DFT results

surface-fluorinated monoclinic HfO2(001) bearing 7.6 bridging fluorine atoms per square nanometer, C atom (bonded to 3 H and C) of intact adsorbed EtOH, surface coverage 0.95 nm⁻²; HSE06 ΔSCF on r2SCAN+rVV10 geometries (remark: not checked against measurements; one of several forms of this termination; the surface is metastable, as it has a lower form); core-level C 1s binding-energy shift relative to C bonded to 3 H and C in gaseous EtOH 0.24 eV
bare Cu2O (111) substrate, C atom (bonded to H, O and 2 C) of intact adsorbed iPrOH, surface coverage 0.81 nm⁻²; r2SCAN on r2SCAN+rVV10 geometries (remark: another termination may be more stable; the surface is metastable, as it has a lower form; includes a rearrangement of the slab); ground-state Bader charge of C 0.43 e